Computed values

C12H24CaCl2N6O7 [C2] | r2SCAN+rVV10 | effective mass of electrons 5.00 m_e
ScCaF5 [C2/c] | DFT-HSE06 | theoretical electronic band gap 9.0 eV